First-principles data

The (11-20) surface of KIrSe2 (space group R-3m) (7.7 Å film) was studied in HSE, where its ionization energy equals 4.0 eV.
A substitutional P impurity at the S site (site 3 of 4) in triclinic AgAsRb2S4 (space group P-1) (substituted fraction x = 1/16) was studied in r²SCAN, where its calculated gap between filled and empty levels equals 0.641 eV.
Within r²SCAN, a substitutional vanadium impurity at the W site in monoclinic lead cobalt tungstate (space group C2/m) (substituted fraction x = 1/4) (remark: not the ground state) is found to have a calculated widest gap near the Fermi level of 0.284 eV and a calculated gap between filled and empty levels of 0.000 eV.
Within SevenNet-0 (machine-learned potential), monoclinic F5GaSn (space group C2/c) is found to have a formation energy of -2.4 eV per atom.
Within GGA-PBEsol, triclinic MgSnTaZn (space group P-1) is found to have a volume of 18 Å³ per atom.
A substitutional Sc impurity at the Hf site in cubic Ag3HfS4 (space group P-43m) (substituted fraction x = 1/4) was studied in HSE, where its substitution energy equals 1.5 eV.
Within GGA-PBEsol, the (001) facet of orthorhombic Hf4Sc3Zr4 (space group Immm) (17.4 Å thick film) is found to have a density of states within about 0.2 eV of the Fermi level of 1.333 states/eV per atom.
Within r²SCAN, a neutral Sb vacancy (site 7 of 7) in rhombohedral Al5Ga2Sb7 (space group R3m) (42 atoms/cell) is found to have a mean outward shift of the defect site's first shell of neighbours of -0.303 Å and a largest shift of a host atom of 0.789 Å.